| formula | system | functional | remark | baseline mean ICOHP per surviving Ir–Ir back bond, prior to modification, surface Ir that goes on to bond 1 added Br [eV] | mean ICOHP per intact Ir–Ir back bond in the modified surface, surface Ir carrying 1 added Br [eV] |
|---|---|---|---|---|---|
| clean Ir(111) surface after uptake of 7.9 Br atoms/nm² | 0.76 nm² cell | r²SCAN+rVV10 | from a provisional projection | -1.53 | -1.46 |